When the gas-phase abstraction TS for YCl<sub>3</sub> + H → YCl<sub>2</sub> + HCl (doublet pathway) is calculated with ωB97X-D3(BJ), the imaginary frequency ν‡ (absolute value) is 172 cm⁻¹, the Hirshfeld partial charge summed over the first reactant's atoms is -0.17 e and the excess of spin-up over spin-down electrons on the first reactant's atoms is 0.97.

We ran HSE06 on r2SCAN geometries on vacancy-mediated migration of molybdenum in TiB<sub>2</sub> (P6/mmm, hexagonal) (occupying the Ti lattice site, associated with a missing Ti atom) (remark: not checked against measurements; a hybrid on so coarse a k-mesh is unreliable in a metal; activation energies built on it missed their lab check) and found that its in-plane migration barrier, (001) plane is 7.49 eV and its energy of the highest solute–vacancy exchange transition state above the lowest-energy solute–vacancy pair is 7.49 eV.